At the rev-vdW-DF2 level, Mo(NH)Br* decomposition to Mo(NH)* + Br* over Mo/N-terminated β-Mo$_2$N(001) (remark: this method puts whole depositions too far uphill; the program warned about an electronic state) shows a reaction energy E$_{rxn}$, non-interacting separate adsorbates of 0.62 eV.
At the optB88-vdW//rev-vdW-DF2 level, the reaction Ru(dmbd)* → Ru(CH3C(CH2)C(CH2)CH2)* + H* on Ru(10-15) (dmbd: 2,3-dimethylbutadiene) (remark: this method puts whole depositions too far uphill) shows a reaction energy E$_{rxn}$, non-interacting separate adsorbates of -0.56 eV.
At the optB88-vdW//rev-vdW-DF2 level, *SiBrCH3 → *SiCH3 + *Br on Mo3Si(110) (Si-terminated) (remark: not checked against measurements) shows a reaction energy E$_{rxn}$, non-interacting separate adsorbates of -0.03 eV.
At the r²SCAN+rVV10 level, the etch step (*Si)SiH2F → *SiF + SiH2(g) (SiH2 leaving) on Si(111), with one H on each top Si atom (1.15 nm² cell) (remark: this method missed its lab check on desorption; a structure isn't fully relaxed) shows a reaction energy including product desorption of 3.08 eV.
At the HSE06-D3(BJ)//r²SCAN+rVV10 level, the reaction O-H* + Ru(tmm)(CO)3 → O-Ru(CO)3(tmm·H)* (Ru(tmm)(CO)3 = tricarbonyl(trimethylenemethane)ruthenium) at a full inhibitor layer of butanal (bound by butanal + H* → C4H9O*; 3.0 per nm²), less one molecule per cell, on hydroxylated m-ZrO$_2$(-111) with 4.5 bridging OH/nm² (cell footprint 1.33 nm²) (remark: not checked against measurements) shows a reaction energy before product desorption, relative to the separated reactants of -0.55 eV.
According to r²SCAN on r²SCAN+rVV10 geometries, the reaction Si-C + HF → Si-F + H-C of one molecule with one Si-C bond in amorphous silicon oxycarbide with 9% C and no H (modelled as Si42C10O64) (mean over 3 typical bonds) (remark: the same calculation in r2SCAN+rVV10 missed its lab check on reaction energies; the glass is a bond-switching model) has a product-state energy with the free molecule plus empty glass as the zero of energy (negative = more stable) of -0.04 eV.
According to rev-vdW-DF2, RhCl(CO)* → RhCl* + CO* on Rh(111) precovered with 4.0 I atoms/nm² (1.01 nm² of surface per periodic cell) (remark: this method puts whole depositions too far uphill) has a reaction energy E$_{rxn}$, non-interacting separate adsorbates of 0.14 eV.
According to rev-vdW-DF2 on r²SCAN+rVV10 geometries, the reaction Si-O + H2 → Si-H + H-O of one molecule with one Si-O bond in amorphous Si$_2$N$_2$O network (one bond chosen as representative, 1.64 Å long, coordination 1 O + 3 N at the attacked Si and 2 Si at the leaving O, angle at that O 157°) (remark: the same calculation in r2SCAN+rVV10 missed its lab check on reaction energies; a learned potential made the glass) has a product-state energy with the free molecule plus empty glass as the zero of energy (negative = more stable) of 1.83 eV.